DFT results

[r2SCAN+rVV10] monoclinic copper germanium sulphide (space group Cc, #9): mean mass of the heavier carrier = 0.64 mₑ
[hybrid DFT (HSE06)] monoclinic RePCl (space group P21/c, #14): calculated band gap = 1.42 eV
[rev-vdW-DF2] monoclinic NbMoSe4 (space group Pm, #6): volume = 20.9 Å³ per atom
[a learned potential, harmonic, on a structure that the potential relaxed and DFT didn't] orthorhombic titanium nitride fluoride (TiNF) (space group Pmmn, #59): lowest optical phonon at Γ (negative if imaginary) by a learned potential = 135 cm⁻¹, highest phonon at Γ without the LO shift by a learned potential = 665 cm⁻¹, lowest phonon among the waves that double the cell (negative if imaginary) by a learned potential = 44 cm⁻¹, most imaginary phonon (negative, or 0 if there is none) by a learned potential = 0 cm⁻¹, top of the phonon spectrum by a learned potential = 897 cm⁻¹, mean phonon frequency by a learned potential = 379 cm⁻¹
[DFT (r2SCAN)] tetragonal Sb16O23 (space group P-421m, #113): volume = 18.5 Å³ per atom
[r2SCAN with independent particles and HSE06's gap, where absorption reaches 1 per μm] orthorhombic BaCuInSe3 (space group Cmcm, #63), gap: HSE06, wavelength: 589, thickness: 500: photon energy at which absorption reaches 1 per μm = 0.91 eV
[r2SCAN with spin-orbit coupling] hexagonal RbSnBi (space group P-6m2, #187): inversion energy by r2SCAN (negative if inverted) = -0.66 eV
[a fit to the RPA's screening (on r2SCAN's bands)] triclinic HgAlS2 (space group P-1, #2): inverse range of the screening = 1.23 Å⁻¹
[hybrid DFT (HSE06)] cubic NaPb2IO6 (space group Fm-3m, #225): formation energy = -0.85 eV per atom
[hybrid DFT (HSE06)] monoclinic CuScCl4 (space group Pc, #7): calculated band gap = 3.49 eV
[DFT-PBEsol] Nb12AlGe2Sb (space group Fm-3), (111) surface: surface energy = 1.99 J/m²
[a learned potential, harmonic, on a structure that the potential relaxed and DFT didn't] monoclinic BaSrHf2O6 (space group C2/m, #12): lowest optical phonon at Γ (negative if imaginary) by a learned potential = 49 cm⁻¹, highest phonon at Γ without the LO shift by a learned potential = 836 cm⁻¹, lowest phonon among the waves that double the cell (negative if imaginary) by a learned potential = 30 cm⁻¹, most imaginary phonon (negative, or 0 if there is none) by a learned potential = 0 cm⁻¹, top of the phonon spectrum by a learned potential = 836 cm⁻¹, mean phonon frequency by a learned potential = 293 cm⁻¹
[DFT (r2SCAN)] monoclinic trisodium niobate (Na3NbO4) (space group C2, #5): magnetic moment = 0.00 μB per atom
[r2SCAN+rVV10] cubic Cs2Sn2S5 (space group P-43m, #215): density = 3.11 g/cm³, energy above competing phases = 63 meV/atom, cohesive energy = 3.54 eV/atom
[hybrid DFT (HSE06)] monoclinic calcium indium oxide (CaIn2O4) (space group Cm, #8): calculated least direct gap = 3.03 eV, density = 5.74 g/cm³, energy above competing phases = 108 meV/atom; vs expt.: CaIn2O4 (Pnma): band gap = 3.2 eV (powder, approximate, RuO2-loaded photocatalyst)
[anisotropic Eliashberg theory in PBEsol] tetragonal Ac2PdTl4In4 (space group P4/mmm, #123): superconducting temperature by anisotropic Eliashberg theory = 0.5 K